An N atom (in F2N; bonded to 2 F, and to Ge of the surface) of reacted NF3 (split into F2N (on Ge) and F (on Si)) on Si$_{0.5}$Ge$_{0.5}$(100)-2×1 with 1 ML of H (one on every dimer atom) (θ = 0.82 nm⁻²) was studied in PBEsol ΔSCF on r²SCAN+rVV10 geometries (remark: not checked against measurements; one random arrangement of the alloy; other products may be lower; less sure, as electrons probably drifted into a level that the hole pulls down), where its N 1s XPS peak shift in binding energy, referenced to N with 3 bonded F neighbours in NF$_{3}$ vapour equals -7.70 eV.
Within HSE06+rVV10 on r²SCAN+rVV10 geometries, Cs/1H-MoS$_{2}$ free-standing monolayer with a four-S vacancy cluster made of two adjacent empty columns (one Cs atom) (remark: the same calculation in r2SCAN+rVV10 missed its lab check) is found to have a maximum binding energy over all sites, relative to the free atom (positive = bound) of 3.70 eV, a saddle-point energy for permeation relative to the free atom of 1.13 eV, an energy relative to an adatom on the pristine sheet at its deepest site of -1.52 eV and a relative energy of the pass-through transition state (zero: adatom on pristine sheet) of 3.31 eV.
NbPt3 (P21/m) (r2SCAN structure, axes a < b < c) was studied in PBEsol + Boltzmann transport with a constant relaxation time (remark: the same calculation in r2SCAN missed its lab check on Hall coefficients for a constant mean free path; the mean Hall coefficient's sign depends on the scattering that is assumed; so anisotropic that a polycrystal's value can lie far from the mean), where its low-field ordinary Hall constant at 295 K, averaged over field directions (positive if hole-like) equals 1.34 ×10⁻¹⁰ m³/C.
Within PBEsol ΔSCF on r²SCAN+rVV10 geometries, a C atom (in a molecule with no bond to the surface; bonded to 3 H and C) of intact adsorbed EtOH on am-SiO$_{2}$ with a surface OH concentration of 4.1 per nm² (θ = 0.69 nm⁻²) (remark: not checked against measurements; one small patch, and a learned potential made the glass; the surface is metastable, as it has a lower form) is found to have a core-level C 1s binding-energy shift (relative to C bonded to 3 H and C in gaseous EtOH) of -0.53 eV.
Within PBEsol ΔSCF on r²SCAN+rVV10 geometries, a Cl atom (bonded to Hf, and to Al of the surface) of intact adsorbed HfCl4 on amorphous Al2O3 with 7.2 OH per nm² (coverage 0.90 per nm²) (remark: not checked against measurements; one small patch, and a learned potential made the glass; the surface is metastable, as it has a lower form; a bond of the surface opens) is found to have a Cl 2p3/2 core-level shift (CLS) from the line of Cl bound to Hf in gas-phase HfCl$_{4}$ of -2.39 eV.
The reaction Me* → CH2* + H* (ligand's decomposition on a metal; following CH4 → Me* + H) on clean (111) surface of Ir (surface cell area 1.02 nm²) was studied in transition-state theory on rev-vdW-DF2//r²SCAN+rVV10, where its log10 of the rate constant in s⁻¹ at 100 °C equals 8.3, its log10 of the rate constant in s⁻¹ at 200 °C equals 9.1, its log10 of the rate constant in s⁻¹ at 300 °C equals 9.6 and its log10 of the rate constant in s⁻¹ at 400 °C equals 10.0.
CH$_{3}$-covered Al-terminated RuAl(100) (1.07 nm² surface supercell) was studied in rev-vdW-DF2 (remark: not checked against measurements), where its mean adsorption energy per adsorbate at 0.9 per nm² (negative values mean binding) equals -2.35 eV, its mean adsorption energy per adsorbate at 2.8 per nm² (negative values mean binding) equals -2.33 eV, its mean adsorption energy per adsorbate at 5.6 per nm² (negative values mean binding) equals -2.29 eV, its mean adsorption energy per adsorbate at 6.5 per nm² (negative values mean binding) equals -2.24 eV, its mean adsorption energy per adsorbate at 7.4 per nm² (negative values mean binding) equals -2.19 eV and its mean adsorption energy per adsorbate at 8.4 per nm² (negative values mean binding) equals -2.12 eV.
Within a collision-limit estimate on r²SCAN-D4//PBE0-D3(BJ), the gas-phase reaction Hf(MeCp)2Me(OMe) → Hf(MeCp)2(OMe) + Me (remark: not checked against measurements) is found to have an upper limit of log10 k∞ (k∞ in s⁻¹) at 200 °C of -9.0, an upper limit of log10 k∞ (k∞ in s⁻¹) at 300 °C of -4.2 and an upper limit of log10 k∞ (k∞ in s⁻¹) at 400 °C of -0.9.